NiPd₂Sr₈ (C2/m) was studied in r2SCAN+rVV10, where its nearest-neighbour Pd–Pd distance equals 2.84 angstrom, its shortest Sr–Ni distance equals 2.86 angstrom and its shortest Sr–Pd distance equals 3.00 angstrom.

Cl₆Fr₂Sn (Fm3̄m) was studied in r2SCAN+rVV10, where its shortest Sn–Cl distance equals 2.45 angstrom and its shortest Fr–Cl distance equals 3.69 angstrom.

Within r2SCAN, CuGaTi (Cmcm) is found to have a shortest Cu–Ga distance of 2.57 angstrom and a shortest Ti–Cu distance of 2.62 angstrom.

Within r2SCAN, Al₄FeMn₃ (P4/mmm) is found to have a shortest Fe–Al distance of 2.62 angstrom and a shortest Mn–Al distance of 2.65 angstrom.

Na6O(AsO4)I (F-43m) was studied in r2SCAN, where its shortest As–O distance equals 1.70 angstrom, its shortest Na–O distance equals 2.25 angstrom and its shortest Na–I distance equals 3.40 angstrom.

Within r2SCAN, GaMo₃S₈V (R3m) is found to have a shortest Ga–S distance of 2.28 angstrom, a shortest V–S distance of 2.30 angstrom and a shortest Mo–S distance of 2.33 angstrom.

CeRb₂S₄Y (P2/m) was studied in r2SCAN+rVV10, where its shortest Y–S distance equals 2.77 angstrom, its shortest Ce–S distance equals 2.86 angstrom and its shortest Rb–S distance equals 3.29 angstrom.

Within r2SCAN, Ba₂CuGe₄Pt₃ (P4̄m2) is found to have a shortest Cu–Ge distance of 2.56 angstrom, a shortest Pt–Ge distance of 2.56 angstrom and a shortest Ba–Pt distance of 3.39 angstrom.

Sc4Bi2SbTe (P2/m) was studied in r2SCAN+rVV10, where its shortest Sc–Sb distance equals 2.93 angstrom, its shortest Sc–Bi distance equals 2.95 angstrom and its shortest Sc–Te distance equals 2.97 angstrom.

Within r2SCAN, CdF₆KZn (P312) is found to have a shortest Zn–F distance of 1.95 angstrom, a shortest Cd–F distance of 2.20 angstrom and a shortest K–F distance of 2.68 angstrom.

Within r2SCAN, BaGa₃Ir (P1̄) is found to have a shortest Ir–Ga distance of 2.35 angstrom, a nearest-neighbour Ga–Ga distance of 2.51 angstrom and a shortest Ba–Ga distance of 3.39 angstrom.

Within r2SCAN, K₂HAsO₄·6H₂O (Cc) is found to have a shortest H–O distance of 0.98 angstrom, a shortest As–O distance of 1.67 angstrom and a shortest K–O distance of 2.66 angstrom.

Within r2SCAN+rVV10, C₁₅H₁₆N₂O₅S (P1̄) is found to have a shortest C–H distance of 1.08 angstrom, a shortest C–O distance of 1.20 angstrom, a shortest C–N distance of 1.31 angstrom, a nearest-neighbour C–C distance of 1.36 angstrom and a shortest C–S distance of 1.73 angstrom.

Cl₂CrFeO₂ (Pmm2) was studied in r2SCAN+U+rVV10, where its shortest Cr–O distance equals 1.97 angstrom, its shortest Fe–O distance equals 1.98 angstrom, its shortest Cr–Cl distance equals 2.33 angstrom and its shortest Fe–Cl distance equals 2.37 angstrom.

Bi₂O₁₄Sr₃V₃ (P1̄) was studied in r2SCAN, where its shortest V–O distance equals 1.67 angstrom, its shortest Bi–O distance equals 2.10 angstrom and its shortest Sr–O distance equals 2.51 angstrom.

Ag₂CuF₈Tl (I4̄) was studied in r2SCAN, where its shortest Cu–F distance equals 1.89 angstrom, its shortest Ag–F distance equals 2.13 angstrom and its shortest Tl–F distance equals 2.21 angstrom.

HgLiNaSe₂ (C2/m) was studied in r2SCAN+rVV10, where its shortest Li–Se distance equals 2.50 angstrom, its shortest Hg–Se distance equals 2.54 angstrom and its shortest Na–Se distance equals 2.85 angstrom.

Within r2SCAN, C₂LiN₄Yb (Pbcn) is found to have a shortest C–N distance of 1.22 angstrom, a shortest Li–N distance of 2.22 angstrom and a shortest Yb–N distance of 2.28 angstrom.

AgAu₂BaZn₂ (P3̄m1) was studied in r2SCAN, where its shortest Au–Zn distance equals 2.62 angstrom, its shortest Ag–Zn distance equals 2.87 angstrom and its shortest Ba–Au distance equals 3.45 angstrom.

Within r2SCAN+rVV10, CeErSe₃ (Cmcm) is found to have a shortest Er–Se distance of 2.74 angstrom and a shortest Ce–Se distance of 2.93 angstrom.

Cs₂Se₄Sn (C2/m) was studied in r2SCAN+rVV10, where its nearest-neighbour Se–Se distance equals 2.37 angstrom, its shortest Sn–Se distance equals 2.46 angstrom and its shortest Cs–Se distance equals 3.59 angstrom.

AgGa₅Sc₃ (P6̄2m) was studied in r2SCAN, where its nearest-neighbour Ga–Ga distance equals 2.54 angstrom, its shortest Ag–Ga distance equals 2.67 angstrom and its shortest Sc–Ag distance equals 2.86 angstrom.

AgGe₂Mg₂ (P4/mbm) was studied in r2SCAN, where its nearest-neighbour Ge–Ge distance equals 2.49 angstrom, its shortest Ag–Ge distance equals 2.72 angstrom and its shortest Mg–Ge distance equals 2.78 angstrom.

Within r2SCAN+rVV10, AmI₂O₈ (P2₁/c) is found to have a shortest Am–O distance of 1.73 angstrom and a shortest I–O distance of 1.80 angstrom.